Simulation summary

Formula; Space group; System; Theory; Remark; Density of states within about 0.4 eV of the Fermi level [states/eV per atom]
Ti2RhSi2; P4/mbm; Ga(Si), 1 in 12; r2SCAN+SOC; -; 0.515
MgRu2Al3; P4/mmm; -; HSE06; doubtful; 0.167
WTiMo2Se8; Imm2; V(Mo)^{×}, 24-atom cell; r2SCAN+rVV10; -; 0.426
MgY8S4; C2/m; -; HISS; -; 0.546